{"compound": "HfNbP", "space_group": "P6̄2m", "method": "HSE", "calculated band gap [eV]": 0.00}
{"compound": "BaPdSi3", "space_group": "I4mm", "method": "r²SCAN", "formation energy from the elements [eV/atom]": -0.50}